When NaIF [I4/mmm] is calculated with LDA (remark: doubtful: it includes the strain energy of another functional's geometry), the formation enthalpy is -1.83 eV/atom. We ran HSE03 on CaGa2SiN4 [I-42m, #121] (at 12 GPa) and found that its calculated lowest direct band-gap energy E_dir is 3.420 eV. When Na2PdH6 [Fm-3m, #225] (+3% uniaxial strain along [001]) is calculated with PBEsol, the lowest Γ-point phonon frequency excluding acoustic modes (imaginary reported as negative) is 134.5 cm⁻¹, the average ε∞ is 3.601, the static refractive index n(0) averaged over directions is 1.898 and the refractive index difference ne − no is -0.005. We ran PBEsol on Y4Sc2C3 [C2/m, #12] and found that its density of electronic states g(E) within roughly 0.2 eV on either side of the Fermi level is 0.913 states/eV per atom, its Voigt–Reuss–Hill shear modulus is 28.32 GPa, its E_VRH is 74.24 GPa, its Poisson's ratio (Voigt–Reuss–Hill average) is 0.311, its polycrystalline longitudinal elastic wave velocity vl is 4.902 km/s and its aggregate shear-wave velocity VS is 2.568 km/s. When CdZn2SSe2 [Cm, #8] (+3% uniaxial strain along [100]) is calculated with r²SCAN, the d_max from Cd to its first coordination shell is 2.674 Å and the mean transverse strain ε_trans is -0.820 %. When AgNa2LaI6 [R3, #146] is calculated with r²SCAN, the lowest Γ-point phonon frequency excluding acoustic modes (imaginary reported as negative) is 29.61 cm⁻¹, the average ε∞ is 3.967, the static refractive index n(0) averaged over directions is 1.992 and the refractive index difference ne − no is 0.021. When Y2ZnIn3 [Cm, #8] is calculated with PBEsol, the formation enthalpy is -0.49 eV/atom. We ran SevenNet-0 (machine-learned potential) on RhPt2Cu [Pmmm, #47] and found that its formation enthalpy is -0.07 eV/atom.